According to r2SCAN, ordered In0.25Ga0.75N (R3m, rhombohedral) (remark: doubtful) has an average high-frequency dielectric constant of 6.297 and a long-wavelength refractive index n_∞ averaged over polarisation directions of 2.509.
At the r2SCAN level, SrC2N2Se2 (C2/c, monoclinic) (remark: doubtful) shows an effective mass of electrons of 1.37 m₀.
According to PBEsol+DMFT, L12 VPd3 (biaxially strained by +1.6% in the (111) plane) (remark: not the ground state) has a maximum long-time d-shell magnetic moment in the paramagnetic phase of 1.808 μ_B, a largest instantaneous d-shell magnetic moment of 2.486 μ_B and an effective mass enhancement of 2.680.
According to PBEsol+D3, NaInO2 (R-3m, rhombohedral) has a formation energy of -1.93 eV per atom.